hexafluoroacetylacetone (enol) adsorbed on bare monoclinic ZrO2(-111), coverage 0.75 per nm², reacted: split into C5HO2F6 (on Zr) and H (on O), 1 O-H bond opened
functional: r2SCAN+rVV10
remark: not checked against measurements; other products may be lower
energy of reactive adsorption from the gas phase, negative for exothermic adsorption: -2.81 eV

amorphous phase of In-Ga-Zn-O with 2:2:1 cation stoichiometry, O atom (neighbours Zn at 1.97 Å (which has 4 O), In at 2.10 Å (5 O), In at 2.15 Å (5 O), In at 2.55 Å (6 O); 3.25 Å from the defect) at interstitial H (charge -1; as H on metal; nearest metals Ga at 1.6 Å, In at 2.7 Å, Zn at 2.8 Å, In at 3.1 Å and Ga at 3.5 Å)
functional: LAK on r2SCAN geometries
remark: such values missed their lab check; a learned potential made the glass; usually not the lowest form at this charge; includes a lasting rearrangement of the glass
C_Q (e²qQ/h) of ¹⁷O: 3.09 MHz
quadrupolar asymmetry: 0.58

Sb substituting for Si at the Σ9 (221)[1-10] symmetric tilt grain boundary in fluorite CoSi2, one solute atom per 1.27 nm²
functional: RPBE
remark: not checked against measurements
Δ(2γ_int) per solute atom in the Rice-Wang model, solute at its most stable site on either fracture surface (negative = embrittling): -1.58 eV

Cl adsorbed on clean Cu(100), coverage 11.8 nm⁻², removal of one surface atom as CuCl2(g), 1.01 nm² cell
functional: r2SCAN+rVV10
remark: not checked against measurements; a rebuilt layer, which a real surface needn't reach; an upper bound
energy required for removal at the least strongly held site found, any ligands being taken from the surface: 1.91 eV

Σ9 (114)[1-10] symmetric tilt grain boundary in bcc W, pulled along its normal at 0 K with the lateral lattice held, 34-site bicrystal 4.5 Å across at its narrowest with boundaries 13 Å apart, 520 eV cutoff
functional: r2SCAN
remark: not checked against measurements; usually a few % past an instability
ideal tensile strength (maximum normal stress): 34.2 GPa

α-quartz SiO2 (P3221), Sc on Si's site, net spin 2 μB at charge +1 and 1 μB at charge 0, in a metastable form at charge +1
functional: DD-r2SCAN
remark: the same atoms are lower as another defect; such values missed their lab check
full width at half maximum of the emission band at 0 K for electron capture at charge +1: 0.78 eV

H2* + Cl* → HCl* + H* on Rh(111) predosed to 7.0 Cl per nm², 1.01 nm² cell
functional: optB88-vdW//rev-vdW-DF2
remark: the same calculation in rev-vdW-DF2 missed its lab check on clean surfaces' barriers; it binds differently on the clean surface; the clean surface's value is doubtful
change in transition-state energy from the clean surface, with both energies relative to the gas: 0.76 eV

m-HfO2(-111)-supported Bi_3 cluster (bare support), lowest heaped or upright form
functional: r2SCAN+rVV10
remark: the heaped form may be barely stable, or a saddle
minimum Bi–Bi distance within the cluster: 2.81 Å
d_min(O_surf): 2.16 Å
net atomic charge summed over the cluster, Bader method: 0.14 e
net spin magnetisation of the cluster by Hirshfeld partitioning: 0.7 μ_B
adhesion energy relative to the free cluster frozen in its supported geometry (positive = bound): 1.60 eV

reaction Ru(cyclo[C(CH2CH2)CHCHCHCH])(EtCp)* → Ru(EtCp)* + cyclo[C(CH2CH2)CHCHCHCH]* on Ru(10-11)
functional: RPBE//rev-vdW-DF2
remark: this method puts whole depositions too far uphill
surface reaction energy ΔE, each adsorbate in its own cell: -0.89 eV

breakup of the free negative ion SiFClI⁻ into SiFCl⁻ and I fragments
functional: ωB97M-V//ωB97X-D3(BJ)
remark: not checked against measurements
dissociation energy at 0 K: 3.50 eV

bare (110) face of molybdenum, reaction Mo(NMe2)4 → Mo(NMe2)3* + NMe2* (Mo(NMe2)4 = tetrakis(dimethylamido)molybdenum) at a full inhibitor layer of acetic acid (bound by AcOH → C2H3O* + O* + ½ H2; 3.9 per nm²), less one molecule per cell,, 1.54 nm² cell, gas at 10 Pa
functional: transition-state theory on r2SCAN+rVV10
remark: not checked against measurements; each molecule is taken to wait as the bound ion; the adsorbed precursor is ionized, so this holds only at about one per cell; with estimated vibrations
Ea(from adsorbed state, 250 °C) in the Arrhenius rate law: 0.10 eV
log10 of the forward prefactor in s⁻¹ at 250 °C, with the adsorbed state as the initial state: 9.4
lg(k/s⁻¹) for the reaction starting from the adsorbed state, 250 °C: 8.4
log10 of the one-way (forward) rate per site in s⁻¹ at 250 °C, with no reverse reaction: 4.1

vanadium on Mo's site in free-standing monolayer 2H-MoS2
functional: rev-vdW-DF2
remark: a lower bound, as the guest's own compounds aren't counted; not checked against measurements
E^f(q = 0) at the Mo-rich limit, V chemical potential set by bulk bcc V: 0.31 eV
E^f(q = 0) at the S-rich limit, V chemical potential set by bulk bcc V: -2.36 eV

CH3CCHCCH* dissociation to CH2CCHCCH* + H* on the CoSi(100) surface exposing both Co and Si
functional: rev-vdW-DF2
remark: not checked against measurements
surface reaction energy ΔE, each adsorbate in its own cell: 0.55 eV

non-crystalline InGaZnO4, O atom (neighbours Ga at 1.91 Å (which has 5 O), In at 2.06 Å (5 O), In at 2.12 Å (3 O); 3.34 Å from the defect) at an O vacancy holding one H (charge 0; as H on metal; the missing O was bonded to 2 In and 1 Zn; nearest metals In at 1.9 Å, In at 2.2 Å, Zn at 2.4 Å, Ga at 3.4 Å and Ga at 3.6 Å)
functional: r2SCAN
remark: not checked against measurements; a learned potential made the glass; it may ionize in a larger cell; this form is never the stable one in HSE06
Fermi contact coupling A_iso of ¹⁷O: -83.0 MHz
¹⁷O hyperfine tensor eigenvalue closest to zero: -75.0 MHz
principal value of A(¹⁷O) with the second-largest magnitude: -75.0 MHz
¹⁷O hyperfine principal value (largest in magnitude): -98.0 MHz

Cl-terminated Si(100)-(2×1) (one Cl per dimer atom), etch step (*Si)2(*SiCl)Si• + CF3I(g) → (*Si)2(*SiCl)SiI + CF3(g) (the dangling bond taking I from CF3I), 1.18 nm² cell
functional: HSE06-D3(BJ)//r2SCAN+rVV10
remark: this method missed its lab check on barriers; no saddle was found; semilocal DFT tends to lower or remove radicals' barriers
overall energy barrier (largest increase from any state to a subsequent one, including desorption): 0.11 eV

bare TiN(100) slab, reaction MoOF4 → MoOF4* (between the inhibitors) at a full inhibitor layer of butanethiol (bound by BuSH → C4H9S* + ½ H2; 5.6 per nm²), less one molecule per cell,, 1.78 nm² cell, gas at 10 Pa
functional: transition-state theory on optB88-vdW//r2SCAN+rVV10
remark: not checked against measurements; from a constrained structure, not a true saddle; the adsorbed precursor is ionized, so this holds only at about one per cell; the reference layer relaxed to a lower form; the top may be a constrained point on the way into the layer; with estimated vibrations
lg(k/s⁻¹) for the reaction starting from the adsorbed state, 400 °C: 8.2

HZO (Pc), Cu replacing Hf (Cu_{Hf}), net spin 3 μB at charge +2 and 4 μB at charge +1, in a metastable form at charge +1
functional: HISS
remark: the same atoms are lower as another defect; one charge is never the lowest (negative U); such values missed their lab check
full width at half maximum of the emission band at 0 K for electron capture at charge +2: 0.57 eV

fluorinated (0001)-oriented alpha-phase Al2O3, fluorine areal density 15.3×10¹⁴ cm⁻², ligand transfer F* + NbCl5 → Cl* + NbFCl4, which hands Cl to a top Al atom (originally bonded to 3 O and 3 F), 1.37 nm² cell
functional: RPBE//r2SCAN+rVV10
remark: not checked against measurements; a surface atom is also pulled from its site; the product has a lower form
ΔE (separated reactants → separated products): 1.70 eV

bixbyite indium(III) oxide (Ia-3), N interstitial (N_{i}), charge 0, spin 1/2, about C1 symmetry, nucleus: O with 4 In at 2.14 to 2.25 Å, 2.78 Å from the atom with the most spin
functional: DD-PBE0 on HSE06 geometries
isotropic hyperfine parameter a for ¹⁷O: -6.71 MHz
¹⁷O anisotropic HFCC A_aniso (A∥ = A_iso + 2A_aniso): -3.46 MHz
electric quadrupole interaction constant eQV_zz/h of O-17: 2.20 MHz
net spin within the atom's Voronoi cell: 0.018 electrons

adsorbed SiCl4 on the Si-terminated (011) surface of MnP-type RhSi (axis convention b < a < c)
functional: detailed balance with unit sticking on r2SCAN+rVV10//rev-vdW-DF2
remark: the same calculation in rev-vdW-DF2 missed its lab check on binding energies
log10 of the rate constant for desorption in s⁻¹ at 200 °C: 10.9
log10 of the rate constant for desorption in s⁻¹ at 300 °C: 11.6
log10 of the rate constant for desorption in s⁻¹ at 400 °C: 12.1

CNH2_ads → CNH_ads + H_ads on aluminum-terminated Al3Ti(110)
functional: RPBE//rev-vdW-DF2
remark: not checked against measurements
surface reaction energy ΔE, each adsorbate in its own cell: 0.19 eV

CH2* → CH* + H* on Co(0001)
functional: optB88-vdW//rev-vdW-DF2
remark: not checked against measurements
surface reaction energy ΔE, each adsorbate in its own cell: -0.37 eV

PbNbS2 (P6_3/mmc), r2SCAN structure
functional: PBEsol + Boltzmann transport with a constant mean free path
remark: the same calculation in r2SCAN missed its lab check; so anisotropic that a polycrystal's value can lie far from the mean
295 K ordinary Hall coeff. (low field, B along a, − for electrons, + for holes): 11.5 ×10⁻¹⁰ m³/C
ordinary Hall coefficient R0 in the low-field limit (T = 295 K, H ∥ c, negative for electrons): 7.05 ×10⁻¹⁰ m³/C
ordinary ⟨RH⟩ (295 K, B → 0, orientation average): 10.0 ×10⁻¹⁰ m³/C

gas-phase dissociative ionization e⁻ + MoO2Cl(OMe) → MoOCl(OMe) + O⁺ + 2 e⁻
functional: CCSD(T)//ωB97X-D3(BJ)
remark: not checked against measurements; a large triples correction
thermodynamic threshold (T = 0 K): 19.93 eV

wurtzite zinc(II) oxide (P6_3mc), H-S pair (H_{i}–S_{O}), charge +1, atom: Zn with 3 O at 1.88 to 2.39 Å, 1 S at 2.22 Å and 2 Zn at 2.71 to 2.72 Å, 2.2 Å from the defect
functional: r2SCAN ΔSCF
remark: such values missed their lab check, which had only other elements
ΔEB(Zn 2p) relative to the perfect crystal: 1.34 eV
initial-state contribution to the Zn 2p core-level shift relative to the perfect crystal: 1.90 eV
final-state contribution to the Zn 2p core-level shift relative to the perfect crystal: -0.56 eV

Pca2₁ Hf0.5Zr0.5O2 with 12.5% Y on cation sites, compensated by vacancies on 3.12% of O sites, (111) film at -2% biaxial strain, one quasi-random Hf14Zr14Y4O62 cell, single domain, axis 1 the long one and 3 along the polarization as counted from fluorite
functional: PBEsol
remark: not checked against measurements
elastic stiffness constant C44: 71 GPa
elastic stiffness constant C55: 69 GPa
elastic stiffness constant C66: 98 GPa

hydrogenated amorphous silicon carbide (SiC:H) with 42% H (modelled as Si40C44H60), one CH4 molecule, at one cell's bottleneck, centred 1.52 Å from the nearest atom of the undisturbed glass, closest contact H to H 1.77 Å, at the transition state
functional: r2SCAN+rVV10
remark: the glass is a bond-switching model; a lower path may be missing
7th highest harmonic frequency of the guest (host atoms fixed): 1350 cm⁻¹
8th highest harmonic frequency of the guest (host atoms fixed): 1330 cm⁻¹
9th highest harmonic frequency of the guest (host atoms fixed): 1320 cm⁻¹
10th highest harmonic frequency of the guest (host atoms fixed): 550 cm⁻¹
11th highest harmonic frequency of the guest (host atoms fixed): 430 cm⁻¹
12th highest harmonic frequency of the guest (host atoms fixed): 330 cm⁻¹

SiC (P63mc), stacking fault (4,1) on (0001), 4H polytype, Zhdanov numbers counted towards the Si face, repeated every 53 Å
functional: TASK on r2SCAN geometries
remark: not checked against measurements
calculated bandgap narrowing: 0.474 eV
valence band maximum relative to that of the perfect crystal: 0.001 eV
conduction-band-edge shift with respect to the defect-free crystal, ΔE_CBM: -0.473 eV

magnesium–oxygen vacancy pair (Mg on the Ti site) located at the 180° (100) domain boundary in tetragonal BaTiO3, with a and b clamped to SrTiO3, charge 0, defect at (0.5, 0.5, 0.5) and (0.5, 0.5, 0) of the non-polar parent's cell, one defect per 65 Å² of wall
functional: r2SCAN+rVV10
minimum bond length at Mg in the minimum-energy configuration at the domain wall: 1.98 Å
Bader charge of Mg at its most stable site at the domain wall: 1.74 e
min. Mg bond length (preferred domain): 1.98 Å
Bader partial charge of the magnesium atom in its preferred domain: 1.74 e

amorphous Si44O66 cell representing SiOₓ at x = 1.5, reaction Si-Si + HF → Si-F + H-Si of one molecule with one Si-Si bond, at one 2.37 Å bond picked for a low product, with the attacked Si bonded to 3 O and 1 Si, and the leaving Si to 2 O and 2 Si at angles of 99°, 109° and 117° to the bond
functional: r2SCAN+rVV10
remark: the glass is a bond-switching model; other bonds change too
ZPE correction to the barrier measured from the separated reactants (free gas and empty glass): -0.04 eV

interstitial hydrogen in amorphous indium zinc oxide (In:Zn = 1:5), charge -1, with H bonded to Zn at 1.67 Å, Zn at 1.73 Å, Zn at 1.93 Å, and 2.52 Å from the nearest O
functional: r2SCAN
remark: a learned potential made the glass; this method's wavenumbers just missed their lab check
maximum harmonic vibrational wavenumber of H: 1461 cm⁻¹
H Bader charge: -0.44 e

gaseous TaH2F⁻, quartet, anion of: fluorodihydridotantalum
functional: ωB97X-D3(BJ)
remark: a ground state's spin is unsure
Ta–H distance (center to ligand): 1.841 Å
Ta–F interatomic distance: 1.937 Å
angle between the Ta–F and Ta–H bonds: 116 degrees
hydrogen–tantalum–hydrogen angle: 105 degrees